Simulation summary

compound; space group; case; functional; result
Co7CuNi2; P3m1, No. 156; -; DFT-PBEsol; volume 10 Å³/atom
F2Xe; I4/mmm, No. 139; under 8 GPa pressure; HSE06+D3; computed band gap 3.7 eV
CTe2; P42/mnm; at 4 GPa; rev-vdW-DF2; computed band gap 0.0 eV
S6Y5; C2/m, No. 12; -; OFR2; computed band gap 0.0 eV